Simulation summary

DD-RSH-CAM run on InP, carbon incorporated on the indium sublattice finished: distance from the C atom to its nearest neighbour, P (charge +1) = 1.99 Å, displacement of the C atom from the lattice site (charge +1) = 0.04 Å, distance from the C atom to its nearest neighbour, P (charge 0) = 1.85 Å, displacement of the C atom from the lattice site (charge 0) = 0.64 Å, distance from the C atom to its nearest neighbour, P (charge -1) = 1.82 Å, displacement of the C atom from the lattice site (charge -1) = 0.92 Å
hybrid DFT (HSE06) run on zinc-blende GaP in F-43m, interstitial C finished: distance from the C atom to its nearest neighbour, P (charge +1) = 1.75 Å, distance from the C atom to its nearest neighbour, P (charge 0) = 1.75 Å, distance from the C atom to its nearest neighbour, P (charge -1) = 1.74 Å, distance from the C atom to its nearest neighbour, P (charge -2) = 1.79 Å